| Formula | Space group | System | Theory | Remark | Result |
|---|---|---|---|---|---|
| HfZrO4 | Pc | C on O's site next to Sc on Hf's site, polar orthorhombic phase, Hf and Zr in alternate (001) planes, charge +2, spin 1/2, on the O site with 1 Hf and 2 Zr at a mean 2.11 Å, about C1 symmetry, nucleus: Hf with 7 O at 2.02 to 2.30 Å and 1 C at 2.66 Å, 2.66 Å from the atom with the most spin | PBEsol on HSE06 geometries | the isotropic part lacks core polarization | isotropic component of the ¹⁷⁷Hf hyperfine tensor 8.72 MHz; dipolar ¹⁷⁷Hf hyperfine coupling constant T (A∥ = a_iso + 2T) 0.45 MHz |
| reaction Co(EtCp)2* → Co(cyclo[C(CHCH3)CHCHCHCH])(EtCp)* + H* on Si-terminated CoSi2(111) precovered with 6.1 Co per nm² | - | supercell area of 1.49 nm² | optB88-vdW//rev-vdW-DF2 | the same calculation in rev-vdW-DF2 missed its lab check on clean surfaces' barriers; it binds differently on the clean surface | difference in gas-referenced transition-state energy between the covered and clean surfaces (covered − clean) -1.03 eV |
| amorphous In-Ga-Zn-O (In:Ga:Zn = 3:1:2) | - | O atom (bonded to 1 In, 2 Ga and 1 Zn; 3.89 Å from the defect) at interstitial H (charge +1; as a hydroxyl; nearest metals In at 2.5 Å, Ga at 2.5 Å, In at 2.6 Å, In at 2.7 Å and Zn at 2.8 Å) | DFT (r2SCAN) | such values missed their lab check; a learned potential made the glass | ¹⁷O QCC (C_Q) 2.95 MHz; EFG asymmetry parameter η 0.57 |
| hydroxylated (-111) surface of monoclinic HfO2, with 2.3 terminal and 2.3 bridging OH per nm² | - | one impact of a neutral 50 eV Ar atom, incident along the normal, aimed at a point 0.1 Å from the highest Hf atom, on a line that passes 1.78 Å from O 0.7 Å below the top and 0.10 Å from Hf 1.7 Å below the top, slab at 0 K | r²SCAN molecular dynamics | the pseudopotentials make the closest collision's repulsion too high; the total energy wasn't well conserved; one trajectory, not a mean | max. recoil energy (target O atoms) 5.21 eV; max. recoil energy (target Hf atoms) 24.97 eV; max. recoil energy (target H atoms) 0.41 eV |
| amorphous In-Zn oxide (In:Zn = 2:1) | - | Zn atom (neighbours O at 1.90, 2.03 and 2.06 Å; H at 1.70 Å; nearest metal Zn at 2.83 Å; 1.7 Å from the defect) at two interstitial H from a split H2 (charge 0; as one H on metal and a hydroxyl; the metals nearest to either H are Zn at 1.7 Å, In at 2.1 Å, In at 2.6 Å, In at 2.8 Å and In at 2.9 Å) | DFT (r2SCAN) | not checked against measurements; a learned potential made the glass; with the core hole its sign may differ | initial-state contribution to the Zn 1s binding energy shift from the average over Zn atoms in the defect-free film 0.50 eV; ΔE_B(Zn 1s, initial state) with respect to the same site in the defect-free cell 0.09 eV |
| rearranged form of fluorinated α-Al2O3(1-102), with terminal F and bridging F, after replacing 1.6 O per nm² by 2 F each | - | removal of one surface atom as AlF3(g), 1.22 nm² supercell | rev-vdW-DF2//r²SCAN+rVV10 | not checked against measurements; a rebuilt layer, which a real surface needn't reach; an upper bound | energy of removal at the most favourable site found, using surface ligands where any are needed 2.85 eV |
| bare (0001)-oriented cobalt surface | - | surface Co atom (bonded to 9 Co, and to S of the adsorbate; 0.1 Å above the adsorbate-free surface's top heavy atom; one of 2 alike) beside intact adsorbed H2S, surface coverage 1.19 nm⁻² | r²SCAN on r²SCAN+rVV10 geometries | at best metastable, as a reacted form is lower | net Bader charge of the cobalt atom in the ground state 0.03 e; Bader charge on Co in the core-hole state, including the charge of the hole -0.05 e; ground-state spin moment localized on Co 1.65 μB; m_spin at the Co site (core hole present) 0.42 μB |
| gaseous V(NHMe)4 | - | name: tetrakis(methylamido)vanadium | binary-encounter-Bethe (BEB) theory on G0W0 levels//ωB97X-D3(BJ) | not checked against measurements | σ_max (total electron-impact ionization) 28.8 Å²; electron kinetic energy at the ionisation cross-section peak (E_peak) 74 eV |
| thermal ALD of Mo2N on Mo/N-terminated β-Mo2N(001) from MoI4, then (CH3)2NNH2 | - | doses: 10 Pa for 2 s then 100 Pa for 10 s, with 5 s purges | a mean-field microkinetic model on r²SCAN+rVV10//rev-vdW-DF2 (worse than guessing on published processes) | this model missed its lab check; the model lacks some of a nitride's states, so a lack of growth may be false; growth from the precursor alone may be false; saturation is unsure, as dense layers rebuild the surface; no growth of Mo2N, with solid C favoured; that may be false, as this functional puts deposition too far uphill; not yet steady | net growth per cycle (GPC) of Mo at 300 °C 0.010 atoms/nm²; net growth per cycle (GPC) of N at 300 °C 0.042 atoms/nm²; net growth per cycle (GPC) of Mo at 400 °C 0.11 atoms/nm²; net growth per cycle (GPC) of N at 400 °C 0.10 atoms/nm² |
| gaseous Ta(CH3N(CH3)NH)I4 | - | - | ωB97X-D3(BJ) | - | magnitude of the dipole moment 7.17 D |
| rhombohedral YOF | R-3m | Sc on Y's site | DD-RSH-CAM | this charge state isn't settled | nearest-neighbour Sc–O distance, charge state -2 2.01 Å; Sc off-site displacement, q = -2 0.17 Å; nearest-neighbour Sc–O distance, charge state -3 2.02 Å; Sc off-site displacement, q = -3 0.17 Å; nearest-neighbour Sc–O distance, charge state -4 2.02 Å; Sc off-site displacement, q = -4 0.15 Å |
| SiH2Cl adsorbed on Si-terminated IrSi(011) (axes b < a < c) precovered with 2.5 CH2CHCH2 per nm² | - | 1.57 nm² cell | rev-vdW-DF2 | - | shortest Si–Ir bond length between adsorbate and surface 2.31 Å; shortest H–Ir bond length between adsorbate and surface 1.70 Å; longest Si–H bond in the adsorbed species 1.80 Å; Si–Cl bond length in the adsorbate 2.10 Å |